Computed values

Compound	Case	Method	Remark	Result
*CH3C(CH3)NH → *CH3C(CH3)N + *H on Ni2Al3(10-11) (Al-terminated)	-	rev-vdW-DF2	the surface itself rearranges	N-H distance in the transition state (breaking bond) 1.47 Å; magnitude of the transition state's imaginary frequency (rigid slab) 1330 cm-1; net Bader charge on the adsorbate in the transition state -2.18 e; zero-point correction to the forward barrier -0.20 eV
elementary step CNH2* → CNH* + H* on the Al/Cu-terminated η2-CuAl(001) surface, with cell axes ordered b < c < a	-	rev-vdW-DF2	-	N-H distance in the transition state (breaking bond) 1.37 Å; magnitude of the transition state's imaginary frequency (rigid slab) 1270 cm-1; net Bader charge on the adsorbate in the transition state -1.82 e; zero-point correction to the forward barrier -0.20 eV
the reaction NH2NH* → NH2N* + H* on Pt(111)	-	rev-vdW-DF2	-	N-H distance in the transition state (breaking bond) 1.52 Å; magnitude of the transition state's imaginary frequency (rigid slab) 1087 cm-1; net Bader charge on the adsorbate in the transition state -0.04 e; zero-point correction to the forward barrier -0.19 eV
the reaction NH3* + F* → NH2* + HF* on Rh(111) precovered with 11.9 F per nm²	1.01 nm² cell	rev-vdW-DF2	the barrier may be too high, as the path starts above the reactants' lowest state; the saddle has no imaginary mode on a rigid slab	N-H distance in the transition state (breaking bond) 1.59 Å; H-F distance in the transition state (forming bond) 0.98 Å; net Bader charge on the adsorbate in the transition state -0.09 e; zero-point correction to the forward barrier -0.12 eV